PET-MAD-S 1.6 (machine-learned potential) predicts that 21R-SiC (-1% biaxial strain in the (0001) plane) has a strain energy E_s of 3.580 meV/atom and an average in-plane stress (tensile positive) of -5.675 GPa. DFT (PBEsol) predicts that CoAlO3 (R-3) (at 9 GPa) has a cell parameter a of 4.738 Å, a unit-cell parameter c of 12.69 Å, a ρ_calc of 5.407 g cm⁻³, a mean NN distance of 1.843 Å, a shortest Co–neighbor distance in the first coordination shell of 1.885 Å and a maximum first-shell Co–neighbour separation r_max of 1.885 Å. DFT (r2SCAN) gives ZrSi3O8 (Fmm2) (-1.5% biaxial strain in the (100) plane) an electron band mass of 0.69 m_0. DFT (LDA) gives In2GaP2Bi (P3m1) (-1.5% biaxial strain in the (0001) plane) a mean density of states in a window of roughly ±0.2 eV centred on E_F of 0.035 states/eV per atom, a strain energy E_s of 5.072 meV/atom and an average in-plane stress (tensile positive) of -2.071 GPa. PET-MAD-S 1.6 (machine-learned potential) predicts that HfZr2N3 (P-3m1) has a shear modulus (VRH average) of 131.2 GPa, an E_VRH of 326.1 GPa, an elastic stiffness constant C11 of 376.5 GPa, an elastic stiffness constant C12 of 111.0 GPa, an elastic stiffness constant C13 of 147.8 GPa and an elastic stiffness constant C33 of 338.6 GPa. PBE+D3 gives SrCaO2 (P-6m2) a mean atomic volume of 15.6 Å³ per atom. DFT (LDA) predicts that AlBN2 (P3m1) (at 2 GPa) has a lowest zone-center optical phonon frequency (negative if imaginary) of 306.0 cm⁻¹ and an average ε_∞ of 4.833. DFT (PBE) predicts that Ti2HF (P-4m2) has a cell parameter a of 2.938 Å, a unit-cell parameter c of 5.328 Å, a ρ_calc of 4.178 g cm⁻³ and a mean NN distance of 1.908 Å.